Computed values

At the r2SCAN+rVV10 with HSE06 band edges level, an orthorhombic FeB (001)/tetragonal BaWO$_4$ (001) stack (remark: this method failed a lab check: a barrier's change between two metals on one substrate) shows an n-type SBH of 1.83 eV and a p-type SBH of 4.38 eV.